Ni_4/SiO₂(101) (α-cristobalite, 2.4 OSiMe3 nm⁻², 2.4 OH nm⁻²), most stable structure located, not reacted with the substrate by DFT (PBEsol) (remark: the same calculation in r2SCAN+rVV10 missed its lab check; may include a change of the surface itself; an atom lies within the surface; rests on an intact structure that is metastable against reacting with the surface; the flat form isn't level) => binding energy per atom against isolated adatoms (positive if bound) 0.69 eV, energy to detach one atom as an isolated adatom 1.26 eV, energy per atom relative to the bulk metal 2.37 eV, binding energy per atom against free atoms (positive if bound) 3.09 eV, energy to split into adsorbed clusters of 2 and 2 atoms 3.34 eV
a 2-atom Mn cluster on Si(111), with one H on each top Si atom, lowest form found, including any reaction with the surface by r2SCAN+rVV10 (remark: this method missed its lab check; an atom lies within the surface; includes the cost of raising sunken adatoms to the surface; it reacts with the surface, and a lower structure may well be missing; its magnetic state differs between methods) => binding energy per atom against isolated adatoms (positive if bound) 0.07 eV
cluster of 5 Ag atoms on Mo(110) precovered with 0.5 ML of O at threefold sites in a (2×1) pattern, most stable structure located, not reacted with the substrate by RPBE (remark: the same calculation in r2SCAN+rVV10 missed its lab check; a larger cell may hold a lower, longer shape; a cluster changed between flat and heaped in this method; the flat form isn't level) => binding energy per atom against isolated adatoms (positive if bound) 0.10 eV, energy to detach one atom as an isolated adatom 0.17 eV, energy per atom relative to the bulk metal 0.42 eV, binding energy per atom against free atoms (positive if bound) 1.60 eV